First-principles data

CaZn2As2 [P-3m1] by r²SCAN => net spin moment 0.00 μ_B/atom
CuIn5Te8 [C2], gap: HSE06, wavelength: 589, thickness: 500 by r²SCAN => calculated Kane energy E$_P$ of the lowest direct interband transition 0.73 eV
Cu$_{16}$GaO$_{24}$Sr$_7$ [P1] by r²SCAN+U => mass density 5.52 g/cm3, formation energy with respect to competing phases 82 meV atom⁻¹
LaTh2As3 [C2/m] by r²SCAN+rVV10 => formation energy per atom -1.70 eV/atom
ZnIn2SnO6 [R3] by r²SCAN+rVV10 => interband spacing to the next-higher band at the electron band edge 4.16 eV, closest approach in energy of the top valence band to the next lower band around the VBM 0.00 eV, hole effective mass in the lightest direction 3.82 mₑ, hole effective mass in the heaviest direction 4.42 mₑ, depth of the highest opposite-spin valence state below the valence band maximum 0.00 eV, VB1–VB2 splitting at the VBM 0.14 eV
Be2GeSiAs4 [I-4] by QSGW with the vertex => bandgap E$_g$ (QSGW + vertex) 1.62 eV, minimum vertical gap E$_g$,dir at the vertex-corrected QSGW level 2.04 eV
Sn6GeO8 [F-43m] by G0W0@r²SCAN => calculated E$_g$ (G0W0) 2.84 eV
scheelite-type YAsO4 [I41/a] by HSE06 => calculated VBM–CBM gap 6.22 eV
AsNRuTh [P4/nmm] by r²SCAN => shear elastic modulus 55 GPa, elastic modulus 143 GPa
PtSe$_6$Ta$_2$ [P$\bar{3}$1m] by r²SCAN+D4 (remark: the magnetic order is undecided) => net spin moment 0.00 μ_B/atom
Ga$_4$GeSb$_2$Te [I$\bar{4}$], (102) face, against: water by band alignment (HSE06, as a correction to r²SCAN+rVV10) => limiting overpotential available for splitting neutral water on the most stable crystal face at the HSE06 level -0.45 eV
HfMoNb$_2$ [Immm], H$_{i}$ by r²SCAN => binding energy of a single interstitial H atom 0.48 eV, change in cell volume induced by one extra hydrogen atom 3.1 Å3, ΔM$_{tot}$ of the cell on adding one H atom 0.00 Bohr magnetons
LiFe2P2 [I4/mmm] by r²SCAN, with faces that a learned potential relaxed and DFT didn't => 5 nm particle formation energy from slabs optimized with a machine learning potential rather than DFT -0.329 eV/atom
Al$_4$HoTi$_2$ [I4/mmm], (110) face by r²SCAN => DFT-r2SCAN adsorption energy of atomic hydrogen -0.84 eV, DFT-r2SCAN OH adsorption energy -2.284 eV, r²SCAN adsorption energy difference ΔE_H − ΔE_OH 1.44 eV
Ca$_2$RuSi$_2$ [Immm] by r²SCAN => shear elastic modulus 50 GPa, elastic modulus 125 GPa
NOTi$_3$ [Imm2] by LDA => bulk modulus K 220 GPa
Zr2Ga3 [Fdd2], (100) surface by PBEsol => surface energy σ 1.77 J m-2
BaNdMn2O5 [P4/mmm] by r²SCAN => formation energy per atom -2.78 eV/atom
Ru$_2$YZr [P4/mmm], (113) face by r²SCAN+rVV10 => E$_{vac}$ − E$_F$ 3.47 eV
ordered Mg$_{0.5}$Cd$_{0.5}$SnP$_2$ [I$\bar{4}$] by HSE06 => calculated minimum direct energy gap 1.67 eV
InGaAlSb3 [Imm2] by r²SCAN+rVV10 => shear elastic modulus 29 GPa, elastic modulus 73 GPa
GeRa$_2$ [Fm$\bar{3}$m] by r²SCAN => average volume per atom 46.9 A^3/atom
wolframite-type scandium tantalate [P2/c] by r²SCAN => elongation of the equilibrium crystal shape 1.26, flatness of the equilibrium crystal shape 1.14, percentage of total facet area from the dominant form in the equilibrium morphology 31 %, area-weighted mean surface energy from the Wulff construction 1.262 J m-2, E$_f$ of a 5 nm nanoparticle -3.370 eV/atom, equilibrium crystal shape (ECS) sphericity Ψ 0.93
baddeleyite (zirconium dioxide) by r²SCAN => mass density 5.78 g/cm3, formation energy with respect to competing phases -364 meV atom⁻¹, E$_{coh}$ per atom 7.53 eV/atom; vs observed: density 5.73 g/cm³ (baddeleyite, single crystal, approximate, natural mineral), cohesive energy 7.562 eV per atom (monoclinic, 0 K)
HgNa$_2$Se$_4$Si [I$\bar{4}$2m], (310) face by r²SCAN+rVV10 (remark: perhaps lowered by a distortion) => surface energy σ 0.43 J m-2
CuGe$_4$La$_2$Mn$_3$ [P$\bar{4}$m2] by r²SCAN => bulk modulus K 84 GPa
KHg(OCN)3 [P21/c] by r²SCAN+rVV10 => formation energy per atom -0.65 eV/atom
HgTe$_3$Zn$_2$ [Imm2] by the study of doping limits (r²SCAN+rVV10, against HSE06's band edges) => E$_F$ − E$_V$ at the p-type doping limit -0.42 eV, upper limit of the Fermi level under n-type doping, measured down from the CBM 0.316 eV
BaCoO$_2$ [P3$_1$21], (11$\bar{2}$1) face by r²SCAN+rVV10 (remark: may be polar) => surface energy σ 0.83 J m-2
Dy$_6$MoO$_{12}$ [R$\bar{3}$] by r²SCAN => formation energy per atom -3.59 eV/atom
BCo$_2$Fe [Pnma], (120) face by r²SCAN => E$_{vac}$ − E$_F$ 4.49 eV
CeNi [Cmcm] by r²SCAN => shear elastic modulus 14 GPa, elastic modulus 40 GPa